DFT results

Q: What does r²SCAN give for Ta2Nb3Mo [#38]?
A: The ρ_calc is 11.60 g cm⁻³, the mean nearest-neighbour distance is 2.763 Å, the lattice constant a is 4.712 Å, the length of lattice vector b is 3.272 Å, the lattice parameter c is 13.67 Å and the mean interatomic distance between niobium and its 8 nearest neighbouring atoms is 2.839 Å.

Q: What does r²SCAN+D3(BJ) give for TaNbAgF12 [#1]?
A: The ρ_calc is 4.804 g cm⁻³, the mean nearest-neighbour distance is 1.922 Å, the lattice constant a is 4.988 Å, the length of lattice vector b is 5.439 Å, the lattice parameter c is 8.832 Å and the mean interatomic distance between tantalum and its 6 nearest neighbouring atoms is 1.921 Å.